| compound | system | theory | remark | result |
|---|---|---|---|---|
| surface reaction PH(ads) → H(ads) + P(ads) on Rh(100) | - | r²SCAN+rVV10//rev-vdW-DF2 | the same calculation in rev-vdW-DF2 missed its lab check; the saddle is mainly another motion than the bond's breaking | activation barrier from the adsorbed reactant 0.63 eV |
| rearranged form of amorphous HfO2 with F, then modified (O replaced by 2 F: 1.7 per nm²) | recoil ejection of HfF from the surface, kick along the outward normal to the group HfF as a whole, which has 1 Hf-O and 6 Hf-F bonds to the surface and whose Hf lies 1.76 Å below the highest atom, 1.19 nm² cell at 0 K, one trajectory after a recoil of 16.27 eV, the departing fragment being the kicked atoms with any ligands that hung on them, less any that have broken away | r²SCAN molecular dynamics | may be off, as the trajectory didn't conserve energy well; a learned potential made the glass | kinetic energy of the departing fragment along the normal (at 14.39 fs) 14.80 eV; kinetic energy of the departing fragment along the normal (at 28.76 fs) 11.74 eV; kinetic energy of the departing fragment along the normal (at 43.95 fs) 8.14 eV; kinetic energy of the departing fragment along the normal (at 63.66 fs) 4.78 eV; kinetic energy of the departing fragment along the normal (at 88.55 fs) 3.62 eV; kinetic energy of the departing fragment along the normal (at 115.1 fs) 3.05 eV |